Task: estimate the HSE06 result for Al3NdCaO7 in Cmm2 (remark: 4f levels left out).
Answer: calculated band gap 5.95 eV

Q: What does phonons at Γ and the response to a field (r²SCAN) give for Mg4Bi2O9 in P-3c1?
A: The static permittivity, as AMSET was given it is 11.1 and the polar phonon's effective energy is 69 meV.

Q: What does r²SCAN give for Pt5Cu2Sn in P4/mmm?
A: The mean ε2 of the transitions between bands from 800 to 2500 nm is 32.5, the mean absorption of a small sphere in water from 700 to 1350 nm is 4.5 μm² per μm³ and the mean absorption of a small sphere in water from 400 to 700 nm is 13.8 μm² per μm³.

Q: What does r²SCAN give for B2 thallous chloride (321)?
A: The surface energy is 0.19 J/m².

Q: What does r²SCAN+rVV10 give for Sr2TeBr2 in R-3m?
A: The lattice thermal conductivity along a at 300 K by the Boltzmann equation in r2SCAN is 3.10 W/(m K), the lattice thermal conductivity along b at 300 K by the Boltzmann equation in r2SCAN is 3.10 W/(m K), the lattice thermal conductivity along c at 300 K by the Boltzmann equation in r2SCAN is 0.74 W/(m K), the free path beyond which half of the heat is carried at 300 K by the Boltzmann equation in r2SCAN is 24.3 nm, the mean lattice thermal conductivity with one isotope of each element at 300 K by the Boltzmann equation in r2SCAN is 2.33 W/(m K) and the share of the heat-carrying phonons' scattering that is by four-phonon collisions at 300 K by the Boltzmann equation in r2SCAN is 13.8 %.

Q: What does PBEsol give for GaFe3Ge2 in P6/mmm?
A: The largest spin polarisation along any direction of a current that phonons alone scatter is 0.00 %, the size of the mean spin polarisation of a current that phonons alone scatter is 0.00 % and the phonon-limited resistivity at 300 K along the best direction is 17.39 μΩ cm.

Task: estimate the r²SCAN's bands fitted to HSE06's (with spin-orbit coupling) result for BiCa2F in Cmcm (temperature: 900, bands: hse06, carriers: electrons, doping: 19).
Answer: band gap of the bands used, in HSE06 with spin-orbit coupling 0.70 eV

Task: estimate the G₀W₀@r²SCAN (with r²SCAN's spin-orbit coupling added) result for Sb2AsSe2 in C2/m.
Answer: calculated least direct gap by G0W0 with spin-orbit coupling 0.51 eV and calculated excess of the least direct gap over the band gap by G0W0 with spin-orbit coupling 0.15 eV

Q: What does r²SCAN+rVV10 give for Ba2TeO5 in C2/c?
A: The density is 6.36 g/cm³, the energy above competing phases is 40 meV/atom and the cohesive energy is 4.99 eV/atom.

Task: estimate the r²SCAN, quasi-harmonic to first order result for ScDyCaSe4 in P2/m.
Answer: mean linear thermal expansion at 300 K by r2SCAN 10.9 10⁻⁶/K, mean linear thermal expansion from 300 to 1000 K by r2SCAN 11.4 10⁻⁶/K, mean Grüneisen parameter at 300 K by r2SCAN 1.071 and thermal pressure coefficient at 300 K by r2SCAN 1.55 MPa/K

Task: estimate the r²SCAN+U result for V3ZnO8 in Iba2.
Answer: bulk modulus 121 GPa

Task: estimate the rev-vdW-DF2 result for KCuSe2 in P-421m (no spin).
Answer: volume 28.4 Å³ per atom